Computed values

PtSnBr4Cl2 (P1) by rev-vdW-DF2 -> formation enthalpy -0.58 eV per atom
Li5BiI4 (P21/m) by r2SCAN+D4 -> formation enthalpy -1.12 eV per atom